Computed values

Task: estimate the HSE06 result for calcium on the gallium site next to iron on the gallium site in alpha-gallium nitride (charge 0, spin 2, about Cs symmetry, nucleus: Ga with 4 N at 1.92 to 1.96 Å, 3.25 Å from the atom with the most spin, mean of 2 alike) (remark: the isotropic part lacks core polarization).
Answer: isotropic ⁶⁹Ga hyperfine coupling a 17.7 MHz and axial ⁶⁹Ga hyperfine coupling b (A∥ = a + 2b) 2.16 MHz

Q: What does HSE06 give for Ga on As's site next to S on As's site in zinc-blende GaAs [F-43m] (charge 0, spin 1/2, about C1 symmetry, nucleus: Ga with 1 Ga at 2.37 Å and 3 As at 2.46 to 2.47 Å, 2.37 Å from the atom with the most spin) (remark: sensitive to the k-mesh; rough, as it's sensitive to the k-mesh; the isotropic part lacks core polarization)?
A: The isotropic ⁶⁹Ga hyperfine coupling a is -60.0 MHz and the axial ⁶⁹Ga hyperfine coupling b (A∥ = a + 2b) is 0.48 MHz.

Q: What does PBEsol on HSE06 geometries give for calcium on the gallium site next to chlorine on the oxygen site in monoclinic gallium(III) oxide (charge +2, spin 1, on the Ga site with 4 O at a mean 1.84 Å and the O site with 3 Ga at a mean 1.91 Å, about C1 symmetry, nucleus: Ga with 4 O at 1.81 to 1.89 Å, 1.89 Å from the atom with the most spin) (remark: the isotropic part lacks core polarization)?
A: The isotropic ⁶⁹Ga hyperfine coupling a is -25.3 MHz and the axial ⁶⁹Ga hyperfine coupling b (A∥ = a + 2b) is -0.81 MHz.